Simulation summary

r2SCAN predicts that rhombohedral Cs3AuTe2 [R-3c] has an enthalpy of formation of -1.06 eV per atom.

PBEsol gives Mg4Al4Si3 [Immm] an enthalpy of formation of 0.07 eV per atom.

rev-vdW-DF2 predicts that TlCa2SbSe4 [Cmmm] has an enthalpy of formation of -1.21 eV per atom.

r2SCAN gives VMoO5(OH) [Cm] an enthalpy of formation of -2.02 eV per atom.

r2SCAN gives ScAuSi [P63mc] an enthalpy of formation of -0.80 eV per atom.

r²SCAN+D4 predicts that monoclinic LiCH3S [P21/m] has an enthalpy of formation of -0.46 eV per atom.

r2SCAN gives CaICl [P3m1] an enthalpy of formation of -2.27 eV per atom.

r²SCAN+rVV10 gives rhombohedral PbBr2 [R-3m] an enthalpy of formation of -1.02 eV per atom. Measurements on PbBr2 (Pnma) find a formation enthalpy of -66.24 kcal/mol (298 K).

r²SCAN+rVV10 predicts that cubic Cs2NaSbCl6 has an enthalpy of formation of -1.87 eV per atom.

HSE06 gives tetragonal Cu2AlBSe4 [I-42m] an enthalpy of formation of -0.47 eV per atom.

r2SCAN predicts that LaBiSe [P4/nmm] has an enthalpy of formation of -1.66 eV per atom.

r2SCAN gives monoclinic NiFeP2S2 [P21/c] an enthalpy of formation of -0.39 eV per atom.

r2SCAN gives Rb2NaTlF6 [Fm-3m] an enthalpy of formation of -2.67 eV per atom.

r²SCAN+rVV10 predicts that orthorhombic Cu2ZnSiSe4 [Pmm2] has an enthalpy of formation of -0.42 eV per atom.

rev-vdW-DF2 predicts that rhombohedral CaBi2Br2 [R-3m] has an enthalpy of formation of -1.20 eV per atom.

r2SCAN gives hexagonal Ca2ZnGa2Si [P-6m2] an enthalpy of formation of -0.55 eV per atom.